Simulation summary

LiIn7 (P-6m2) | MACE-MPA-0 (machine-learned potential) | E_form 0.0 eV atom⁻¹
Mg4HfN4 (P-43m) | DFT (PBE) | average volume per atom 13 Å³ per atom
Gd3NiGe2 (Pnma) | PBE+U | magnetic moment 3.7 μ_B/atom
Hf4Zr3C3N4 (I4mm) | DFT (PBE) | E_form -1.5 eV atom⁻¹